First-principles data

| Crystal | System | Method | Principal component of A(¹⁴N) with the smallest absolute value [MHz] | ¹⁴N A-tensor eigenvalue of intermediate magnitude [MHz] | A(¹⁴N) principal value (largest in magnitude) [MHz] | Core spin-polarisation contribution to the ¹⁴N Fermi contact term [MHz] |
|---|---|---|---|---|---|---|
| 2H-AlN | zinc-on-aluminum substitution next to a hafnium-on-aluminum substitution, charge +1, spin 1/2, about Cs symmetry, nucleus: N with 4 Al at 1.89 to 1.90 Å, 2.92 Å from the atom with the most spin | HSE06 | -0.08 | -0.12 | 8.13 | -2.63 |